DFT results

## AuBiF4 (space group Cmmm)
rev-vdW-DF2 results
formation energy: -1.58 eV per atom

## HfSi4C5 (space group R3m)
PET-OMat-S (machine-learned potential) results
formation energy: -0.13 eV per atom